DFT results

HSE06 ΔSCF on r²SCAN+rVV10 geometries predicts that a C atom (in a molecule with no bond to the surface; bonded to H, C and N; 0.6 Å below the adsorbate-free surface's top heavy atom) of intact adsorbed imidazole on amorphous SiO2 with 4.1 Si-CH3 per nm² (coverage 0.69 per nm²) (remark: its lab check passed, but had no case like this; one small patch, and a learned potential made the glass) has a C 1s binding energy (referenced to the vacuum level of the adsorbate-free surface, calibrated to one measured line) of 289.58 eV.